Relaxed structures from a DFT study of these cases:
- solid Ni(C9H21Si2)2 (C9H21Si2 has SMILES C[Si](C)(C)C=C[CH-][Si](C)(C)C); molecular crystal, an ordered model of a disordered crystal
- gaseous Ni(C9H21Si2)2 (C9H21Si2 has SMILES C[Si](C)(C)C=C[CH-][Si](C)(C)C); an ordered model of a disordered crystal

They can include metastable forms, forms that only their symmetry keeps from distorting, and reference structures, such as a clean host or a free molecule. Many lattices were held, and may come from another functional.

The crystal (Ni(C9H21Si2)2), relaxed in rev-vdW-DF2 with the lattice free:
{"group": "P2_1/c", "cell": {"a": 12.218, "b": 10.137, "c": 20.828, "beta": 99.66}, "sites": [["C", "4e", 0.0112, 0.2459, 0.7143], ["C", "4e", 0.0263, 0.5781, 0.918], ["C", "4e", 0.0989, 0.6578, 0.5747], ["C", "4e", 0.1037, 0.0275, 0.4203], ["C", "4e", 0.1517, 0.0049, 0.6994], ["C", "4e", 0.1687, 0.243, 0.1155], ["C", "4e", 0.1689, 0.0502, 0.3709], ["C", "4e", 0.1724, 0.6789, 0.4436], ["C", "4e", 0.2109, 0.1572, 0.8995], ["C", "4e", 0.2378, 0.6845, 0.3932], ["C", "4e", 0.2921, 0.6548, 0.0647], ["C", "4e", 0.3126, 0.6589, 0.7468], ["C", "4e", 0.3261, 0.7241, 0.894], ["C", "4e", 0.3282, 0.5489, 0.555], ["C", "4e", 0.3498, 0.2015, 0.3117], ["C", "4e", 0.3842, 0.1425, 0.4592], ["C", "4e", 0.444, 0.6045, 0.3089], ["C", "4e", 0.4671, 0.1183, 0.6551], ["H", "4e", 0.0002, 0.0987, 0.5351], ["H", "4e", 0.024, 0.6608, 0.3071], ["H", "4e", 0.0423, 0.7434, 0.568], ["H", "4e", 0.0512, 0.5703, 0.5548], ["H", "4e", 0.0546, 0.6928, 0.766], ["H", "4e", 0.0769, 0.2291, 0.2557], ["H", "4e", 0.0932, 0.5673, 0.2143], ["H", "4e", 0.0953, 0.6211, 0.431], ["H", "4e", 0.1203, 0.1637, 0.0875], ["H", "4e", 0.124, 0.6427, 0.6276], ["H", "4e", 0.1297, 0.0768, 0.4676], ["H", "4e", 0.1321, 0.0246, 0.3204], ["H", "4e", 0.1476, 0.1282, 0.8577], ["H", "4e", 0.1693, 0.1628, 0.9425], ["H", "4e", 0.2044, 0.5473, 0.1697], ["H", "4e", 0.2053, 0.0412, 0.7439], ["H", "4e", 0.2066, 0.6342, 0.3469], ["H", "4e", 0.2125, 0.2022, 0.5816], ["H", "4e", 0.2322, 0.1957, 0.1521], ["H", "4e", 0.234, 0.5709, 0.056], ["H", "4e", 0.2406, 0.7249, 0.7334], ["H", "4e", 0.2731, 0.0776, 0.9083], ["H", "4e", 0.2811, 0.5583, 0.7521], ["H", "4e", 0.2905, 0.2295, 0.2679], ["H", "4e", 0.2931, 0.0482, 0.0393], ["H", "4e", 0.3212, 0.6621, 0.1177], ["H", "4e", 0.3433, 0.1244, 0.5017], ["H", "4e", 0.3569, 0.5447, 0.6081], ["H", "4e", 0.3595, 0.6587, 0.7059], ["H", "4e", 0.3648, 0.6312, 0.042], ["H", "4e", 0.37, 0.5422, 0.2944], ["H", "4e", 0.3722, 0.6938, 0.9418], ["H", "4e", 0.3918, 0.1105, 0.3004], ["H", "4e", 0.4013, 0.5654, 0.5312], ["H", "4e", 0.4121, 0.1642, 0.6137], ["H", "4e", 0.413, 0.2197, 0.8209], ["H", "4e", 0.421, 0.1133, 0.6962], ["H", "4e", 0.4329, 0.0538, 0.4521], ["H", "4e", 0.4421, 0.2259, 0.4714], ["H", "4e", 0.4836, 0.0166, 0.6408], ["H", "4e", 0.4918, 0.5627, 0.3539], ["H", "4e", 0.4953, 0.5979, 0.2703], ["Ni", "4e", 0.1778, 0.6394, 0.9062], ["Si", "4e", 0.0737, 0.1453, 0.6533], ["Si", "4e", 0.2234, 0.6856, 0.5339], ["Si", "4e", 0.2788, 0.1813, 0.3846], ["Si", "4e", 0.4031, 0.7199, 0.8234]]}

A free molecule (18 C, 42 H, 1 Ni and 4 Si atoms), relaxed in rev-vdW-DF2:
65
pbc="F F F"
H -4.385 0.775 2.372
H -3.13 1.845 3.036
H -3.786 0.525 4.032
H 0.168 -0.88 3.16
H -0.933 -0.546 4.523
H -0.289 0.793 3.547
H -3.775 -2.136 1.702
H -3.151 -2.419 3.342
H -2.163 -2.851 1.929
H -2.064 -0.445 -4.075
H -2.438 -0.855 -2.388
H -0.746 -0.822 -2.938
H -0.917 2.239 -4.922
H 0.507 1.887 -3.917
H -0.377 3.415 -3.7
H -3.8 2.063 -3.733
H -4.008 1.802 -1.982
H -3.334 3.336 -2.576
H -0.056 -3.131 2.598
H 1.688 -3.474 2.585
H 0.531 -4.729 2.086
H -1.543 -2.885 -0.318
H -0.916 -4.513 -0.691
H -0.559 -3.148 -1.773
H 2.113 -5.116 -0.529
H 3.257 -3.853 -0.01
H 2.454 -3.73 -1.591
H 3.001 3.695 -1.701
H 3.331 4.35 -0.079
H 1.658 4.007 -0.577
H 4.792 0.343 0.366
H 5.296 2.032 0.634
H 5.081 1.414 -1.024
H 1.223 2.151 1.924
H 2.865 2.656 2.395
H 2.45 0.929 2.331
H -1.137 2.176 1.199
H 1.506 -1.192 -1.952
H -2.173 -0.394 -0.218
H -0.42 2.936 -0.947
H 1.727 -0.805 1.129
H 1.927 1.148 -2.163
C -3.485 0.802 3.008
C -0.663 -0.243 3.498
C -2.865 -2.104 2.325
C -1.723 -0.322 -3.033
C -0.497 2.34 -3.908
C -3.349 2.248 -2.744
C 0.742 -3.647 2.045
C -0.678 -3.437 -0.715
C 2.309 -4.032 -0.541
C 2.697 3.646 -0.643
C 4.677 1.376 0
C 2.291 1.898 1.834
C -1.338 1.516 0.34
C 1.669 -0.626 -1.021
C -1.713 0.172 0.607
C -0.907 1.949 -0.945
C 1.318 -1.247 0.207
C 1.91 0.773 -1.128
Si -2.152 -0.362 2.35
Si -1.613 1.517 -2.635
Si 0.892 -3.073 0.259
Si 2.865 1.899 0.038
Ni 0.135 0.366 -0.284

A free molecule (18 C, 42 H, 1 Ni and 4 Si atoms), relaxed in rev-vdW-DF2:
65
pbc="F F F"
H -3.014 2.647 3.08
H -3.079 0.921 3.501
H -4.504 1.714 2.79
H -3.156 -0.791 -0.419
H -4.593 -0.446 0.58
H -3.168 -1.225 1.304
H -3.001 3.551 0.164
H -4.478 2.618 -0.164
H -3.043 2.401 -1.19
H 3.347 3.137 0.117
H 1.614 2.864 -0.178
H 2.804 1.64 -0.678
H 4.156 0.299 3.164
H 4.956 1.469 2.087
H 4.334 -0.064 1.432
H 2.88 3.712 3.031
H 1.137 3.362 2.911
H 2.132 2.501 4.106
H -3.089 0.874 -4.078
H -3.267 0.511 -2.347
H -2.955 -0.802 -3.503
H -0.807 2.619 -1.802
H -0.727 2.901 -3.562
H 0.717 2.356 -2.678
H -0.272 -1.13 -4.922
H 1.06 0.011 -4.632
H -0.382 0.541 -5.529
H -0.621 -2.647 1.902
H -0.774 -4.324 1.325
H -1.362 -2.981 0.319
H 3.429 -3.8 1.087
H 2.179 -4.762 1.912
H 2.431 -3.058 2.36
H 0.457 -4.097 -2.018
H 0.873 -5.443 -0.927
H 2.163 -4.483 -1.698
H -0.842 -0.383 2.567
H 1.855 -0.085 -1.999
H -0.381 2.077 0.718
H 1.538 -0.636 2.623
H -0.846 -1.511 -1.405
H 2.786 -1.36 -0.199
C -3.403 1.667 2.759
C -3.491 -0.462 0.576
C -3.377 2.565 -0.156
C 2.554 2.368 0.109
C 4.131 0.742 2.156
C 2.126 2.909 3.083
C -2.71 0.244 -3.256
C -0.378 2.248 -2.745
C -0.037 -0.08 -4.687
C -0.561 -3.288 1.008
C 2.413 -3.762 1.512
C 1.163 -4.427 -1.239
C -0.242 0.351 2.006
C 1.186 -0.786 -1.477
C -0.914 1.179 1.067
C 1.173 0.21 2.021
C -0.212 -0.659 -1.698
C 1.72 -1.545 -0.399
Si -2.788 1.226 1.029
Si 2.47 1.56 1.81
Si -0.849 0.452 -3.068
Si 1.151 -3.231 0.219
Ni 0.386 -0.178 0.216
